DFT results

According to r2SCAN+rVV10, Ni(100) + 1.0 S/nm² (adsorbed on the bare surface) (A = 0.96 nm² per surface cell) has a number of broken back bonds per cell of 0.0.

At the r2SCAN+rVV10 level, Si(110), with one H on each top Si atom, after adsorbing 9.6 H per nm² (1.25 nm² cell) (remark: a rebuilt layer, which a real surface needn't reach) shows a number of broken back bonds per cell of 7.

According to r2SCAN+rVV10, Ag(100) + 6.0 Cl/nm² (adsorbed on the bare surface) (A = 1.33 nm² per surface cell) has a number of broken back bonds per cell of 0.0.

According to r2SCAN+rVV10, initially bare Ru(0001), after adsorbing 7.9 F per nm² (0.76 nm² cell) has a number of broken back bonds per cell of 0.0.

At the r2SCAN+rVV10 level, initially bare TiN(100) with 2.8 × 10¹⁴ N cm⁻² replaced by O (A = 0.71 nm² per surface cell) shows a number of broken back bonds per cell of 0.0.

According to r2SCAN+rVV10, NiAl (110) surface, bare before adsorption, with 13.0 × 10¹⁴ Cl atoms/cm² adsorbed (A = 0.92 nm² per surface cell) (remark: a rebuilt layer, which a real surface needn't reach) has a number of broken back bonds per cell of 14.

At the r2SCAN+rVV10 level, Cl adsorbed on clean cubic TaN(100), coverage 5.2 nm⁻² (A = 0.77 nm² per surface cell) (remark: r2SCAN+rVV10's magnetism here may be an artefact; the starting surface has a lower form) shows a number of broken back bonds per cell of 0.0.

According to r2SCAN+rVV10, O-substituted β-Si₃N₄(10-10) (initially bare, 2 N → 3 O per site, 4.5 sites/nm²) (A = 1.32 nm² per surface cell) (remark: a rebuilt layer, which a real surface needn't reach; the slab may be too thin) has a number of broken back bonds per cell of 6.

At the r2SCAN+rVV10 level, Al(110) + 8.9 H/nm² (adsorbed on the bare surface) (A = 0.90 nm² per surface cell) (remark: a rebuilt layer, which a real surface needn't reach) shows a number of broken back bonds per cell of 6.

At the r2SCAN+rVV10 level, AlN(0001) with a mixed termination of 75% Al–NH₂ and 25% Al–NH₃, after Cl replaces 1.0 × 10¹⁴ NH₂ per cm² (A = 1.00 nm² per surface cell) (remark: the polar slab has an unscreened field) shows a number of broken back bonds per cell of 0.0.

At the r2SCAN+rVV10 level, Si₀.₅Ge₀.₅(100)-(2×1), each dimer atom carrying one H, after 2.4 HCl per nm² have adsorbed (A = 1.23 nm² per surface cell) (remark: a rebuilt layer, which a real surface needn't reach; one random arrangement of the alloy) shows a number of broken back bonds per cell of 4.

According to r2SCAN+rVV10, bixbyite-type Y₂O₃(111) prehydroxylated with 3.1 OH/nm² in bridge sites, after uptake of 3.1 HF/nm² (A = 1.94 nm² per surface cell) (remark: a rebuilt layer, which a real surface needn't reach) has a number of broken back bonds per cell of 1.